First-principles data

* O5S2Ti2Y2 (I4/mmm): GGA-PBEsol V/N 14.5 Å³/atom
* H2HgO4Sn (Pmc2_1), ε_biax = +1% in the (001) plane: r²SCAN V/N 11.2 Å³/atom